Q: What does DFT (r2SCAN) give for the alpha-Ta5Si3(112) surface (I4/mcm)?
A: The γ_surf is 2.42 J m-2.